r²SCAN predicts that a Zn atom (bonded to 4 O; 3.20 Å from the defect) at interstitial H (charge +1; as a hydroxyl; nearest metals Ga at 2.4 Å, In at 2.6 Å, Zn at 3.2 Å, Zn at 3.4 Å and Ga at 3.8 Å) in low-density a-InGaZnO4 model with ρ = 5.24 g·cm⁻³ (remark: such values missed their lab check; a learned potential made the glass; the structure isn't a minimum in HSE06) has a ⁶⁷Zn C_Q of 32.0 MHz and an EFG asymmetry parameter η of 0.34.